Computed values

[r²SCAN + spin-orbit coupling] CrNiB in C2/m: mL(Cr) with the spin axis along [0.51 0 1] = -0.002 Bohr magnetons, mL(Ni) with the spin axis along [0.51 0 1] = 0.007 Bohr magnetons, Cr orbital moment for magnetization along the b axis = -0.004 Bohr magnetons